DFT results

r²SCAN run on Cu₄LaP₃ (space group No. 123) finished: G-modulus = 45.5 GPa, Young's modulus = 120 GPa, ν = 0.32, volumetric mass density = 6.39 g/cm^3, bulk modulus B = 108 GPa, universal elastic anisotropy index = 0.62